* LuAlB2O6 (R-3, #148): HSE06 theoretical least direct gap 7.89 eV, density 5.58 g/cm³, energy above competing phases 16 meV/atom